Simulation summary

C4Nb3Zr (R-3m, No. 166), Sc on the Nb site (Sc_Nb) (site 2 of 2), 1 in 12 / WC / N(E) within ~0.4 eV of EF: 0.329 states/eV per atom
Mn3Ni2Si (Fd-3m, No. 227) / AM05 / N(E) within ~0.4 eV of EF: 0.770 states/eV per atom / degree of spin polarisation around EF: -26.45 % / largest local magnetic moment (spin contribution): 3.279 μB
ordered Rb0.5K0.5Ba3 (P-6m2, No. 187) / DFT (PBE) / N(E) within ~0.4 eV of EF: 1.648 states/eV per atom
Ge3Mo2Si5W2 (Pm, No. 6) / TPSS / N(E) within ~0.4 eV of EF: 0.157 states/eV per atom
ordered Hf0.75Ti0.25N (Pm-3m, No. 221) / DFT-LDA / N(E) within ~0.4 eV of EF: 0.349 states/eV per atom
HfB2 (Cmmm) / DFT (PBE) / N(E) within ~0.4 eV of EF: 0.093 states/eV per atom / directionally averaged bare plasma frequency: 4.689 eV / product of resistivity and electron mean free path, averaged over directions: 21.78 10⁻¹⁶ Ω m²
AgLiO6Os2 (R32, No. 155) / DFT (PBE) / N(E) within ~0.4 eV of EF: 0.570 states/eV per atom
CoCuNi (P3m1, No. 156) / DFT-LDA / N(E) within ~0.4 eV of EF: 1.102 states/eV per atom / degree of spin polarisation around EF: -54.63 % / largest local magnetic moment (spin contribution): 1.460 μB
WAu7 (Im-3m) / DFT (PBE) (remark: doubtful) / N(E) within ~0.4 eV of EF: 1.016 states/eV per atom
InGaP2 (R-3m), neutral Ga-on-P antisite, 28-atom cell / DFT (r2SCAN) / N(E) within ~0.4 eV of EF: 0.275 states/eV per atom
C4Hf5N (R-3m, No. 166), neutral interstitial C (C_i), 30-atom cell / DFT (r2SCAN) / N(E) within ~0.4 eV of EF: 0.189 states/eV per atom
rock-salt hafnium carbide, vanadium on the Hf site, 1 in 16 / DFT (r2SCAN) / N(E) within ~0.4 eV of EF: 0.162 states/eV per atom
ScVSi2S2 (P4mm) / DFT (r2SCAN) / N(E) within ~0.4 eV of EF: 0.405 states/eV per atom
CNTaTi (P4/mmm, No. 123) / DFT (PBEsol) / N(E) within ~0.4 eV of EF: 0.359 states/eV per atom
Fe2As (diiron arsenide) (P4/nmm, No. 129), Ni on the Fe site (Ni_Fe) (12-fold site), 1 in 16 / DFT (PBEsol) / N(E) within ~0.4 eV of EF: 0.960 states/eV per atom / degree of spin polarisation around EF: -51.89 % / total spin magnetic moment of the cell: 23.02 μB / largest local magnetic moment (spin contribution): 2.105 μB
HfMgP2 (R-3m, No. 166), Ge on the P site (Ge_P), 1 in 14 / DFT (PBE) / N(E) within ~0.4 eV of EF: 0.228 states/eV per atom